Task: estimate the PBEsol result for a neutral Cu vacancy (site 1 of 3) in Cu5Ge in C2/m (36-atom cell, Cu-rich).
Answer: formation energy 0.96 eV